DFT results

Within r2SCAN+rVV10 with HSE06 band edges, the Co(10-10)/single-layer MoSe2 contact (remark: this method failed a lab check: a barrier's change between two contacts, against spectra) is found to have a Schottky barrier Φn of 0.719 eV and a Schottky barrier Φp of 1.09 eV.
Within r2SCAN+rVV10 with HSE06 band edges, trigonal Ag2F(10-10)/tetragonal MgSb2O6(001) (remark: this method failed a lab check: a barrier's change between two metals on one substrate) is found to have a Schottky barrier Φn of 1.61 eV and a Schottky barrier Φp of 1.66 eV.
the Y2SiO5(001)/V(110) interface was studied in r2SCAN+rVV10 with HSE06 band edges, where its Schottky barrier Φn equals 2.13 eV.
Within r2SCAN+rVV10 with HSE06 band edges, TaN(10-10) (P-62m)/cubic MgO(100), lattice match 2 (remark: this method failed a lab check: a barrier's change between two metals on one substrate) is found to have a Schottky barrier Φn of 2.46 eV.
monolayer SnSe on Ag(110) was studied in r2SCAN+rVV10 with HSE06 band edges (remark: this method failed a lab check: a barrier's change between two contacts, against spectra), where its Schottky barrier Φn equals 0.598 eV and its Schottky barrier Φp equals 0.947 eV.
Cmcm HfGe2(010) on Fm-3m SrO(100) was studied in r2SCAN+rVV10 with HSE06 band edges (remark: this method failed a lab check: a barrier's change between two metals on one substrate), where its Schottky barrier Φn equals 0.608 eV and its Schottky barrier Φp equals 4.17 eV.
cubic Ti3AlN(100)/cubic LiF(100) was studied in r2SCAN+rVV10 with HSE06 band edges (remark: this method failed a lab check: a barrier's change between two metals on one substrate), where its Schottky barrier Φn equals 4.26 eV and its Schottky barrier Φp equals 7.58 eV.
cubic InTe(100)/rhombohedral Al2O3(01-12) was studied in r2SCAN+rVV10 with HSE06 band edges (remark: this method failed a lab check: a barrier's change between two metals on one substrate), where its Schottky barrier Φn equals 4.23 eV and its Schottky barrier Φp equals 3.96 eV.